Calculated properties

a-HfO<sub>2</sub> with an areal OH density of 6.7 nm⁻², recoil ejection of Hf(OH) from the surface, kick along the outward normal to the group Hf(OH) as a whole, which has 5 Hf-O bonds to the surface and whose Hf lies 3.64 Å below the highest atom, 1.19 nm² cell at 0 K, one trajectory after a recoil of 21.96 eV, the departing fragment being the kicked atoms with any ligands that hung on them, less any that have broken away | r2SCAN molecular dynamics (remark: may be off, as the trajectory didn't conserve energy well; a learned potential made the glass) | F<sub>max</sub>, restoring force on the departing fragment: 7.03 eV/Å | rise of the departing fragment at the greatest force: 1.17 Å